Calculated properties

bare a-InGaZnO4, reaction TiCl4 → TiCl3* + Cl* (dissociative adsorption), 1.16 nm² cell
functional: r2SCAN+rVV10
remark: one patch of a glass that a learned potential made; charges from the smooth valence density
net Bader charge of the reacting Ga at the TS: 1.86 e
net Bader charge of the reacting O at the TS: -1.20 e
net Bader charge of the reacting Ti at the TS: 2.17 e
net Bader charge of the reacting Cl at the TS: -0.63 e